Computed values

* cubic Mo(100)/orthorhombic SrIn2O4(001) stack: r2SCAN+rVV10 shortest distance across 2.11 Å, interface dipole 0.57 eV
* Bi(0001)/1L-WSe2 junction: r2SCAN+rVV10 with HSE06 band edges (remark: this method failed a lab check: a barrier's change between two contacts, against spectra) electron barrier 0.439 eV, hole barrier 1.31 eV
* Ta5Si3 deposited on Si(001), with Sc segregation: DFT-r2SCAN interface energy 1.15 J/m²
* In0.6875Al0.25Ga0.0625As/InP (substrate: InP(001)): HSE06 + spin-orbit coupling electron barrier from the first layer into the second 0.124 eV, hole barrier from the first layer into the second 0.349 eV, calculated first layer's gap 0.911 eV, calculated second layer's gap 1.384 eV
* orthorhombic La2TiO5(001) contacted by orthorhombic HfGe2(010): r2SCAN+rVV10 with HSE06 band edges (remark: this method failed a lab check: a barrier's change between two metals on one substrate) electron barrier 0.95 eV, hole barrier 4.14 eV
* Pm-3m HoRh(100) on Pm-3m LaAlO3(100): r2SCAN+rVV10 with HSE06 band edges (remark: this method failed a lab check: a barrier's change between two metals on one substrate; 4f levels left out) electron barrier 1.25 eV, hole barrier 3.62 eV
* cubic SrTiO3(100)/tetragonal BiOF(001) stack: r2SCAN+rVV10 work of separation 1.55 J/m², shortest distance across 2.06 Å, interface dipole 0.54 eV
* cubic YSb(100)/hexagonal WC(10-10) stack: r2SCAN+rVV10 work of separation 1.95 J/m², shortest distance across 2.29 Å, contact potential -1.39 eV
* P_Si at the Mo(110)/4H-SiC(0001) interface, 2D concentration of 1.22×10¹⁴ atoms per cm²: DFT-r2SCAN (remark: a lone dopant may differ; an idealized interface; this method failed its lab check on Si and Ge) energy relative to the main interface site (in place of Si, in the interior of 4H-SiC) 1.92 eV, energy relative to the main interface site (in place of Si, in the fifth atomic layer of 4H-SiC) 1.28 eV, energy relative to the main interface site (in place of Si, in the third atomic layer of 4H-SiC) 0.76 eV, energy relative to the main interface site (in place of Si, in the first atomic layer of 4H-SiC) 0.00 eV
* hexagonal Pd2Ge(10-10)/orthorhombic Pd3Te2(010) stack: r2SCAN+rVV10 shortest distance across 2.45 Å, contact potential -0.05 eV
* P-43m Cu3NbSe4(100) on Cmc21 Cs2Se3(010): r2SCAN+rVV10 with HSE06 band edges valence offset (film less substrate) -0.54 eV, conduction offset (film less substrate) -0.03 eV
* In0.5Al0.1875Ga0.3125As0.5P0.5/In0.0625Al0.125Ga0.8125P on GaAs(001): HSE06 + spin-orbit coupling electron barrier from the first layer into the second 0.006 eV, hole barrier from the first layer into the second 0.133 eV, calculated first layer's gap 1.579 eV, calculated second layer's gap 1.718 eV
* orthorhombic BaTiO3(010)/orthorhombic Ag2SeO4(011) heterojunction: r2SCAN+rVV10 with HSE06 band edges valence offset (film less substrate) 0.19 eV, conduction offset (film less substrate) 1.67 eV
* cubic Sr3SnO(110)/cubic InAs(110) stack: r2SCAN+rVV10 (remark: this method failed a lab check: work of separation) work of separation 1.00 J/m²
* Al(001) contact on Ge(001) with interfacial Ge replaced by P, 2D concentration of 1.55×10¹⁴ atoms per cm²: DFT-HSE06 (remark: the reference site may not be converged; an idealized interface; the same calculation in r2SCAN failed its lab check) segregation energy (from the interior of Ge) -0.94 eV
* I-42d CdSnP2(110) on F-43m CuBr(110): r2SCAN+rVV10 work of separation 0.99 J/m², shortest distance across 2.16 Å, interface dipole -0.19 eV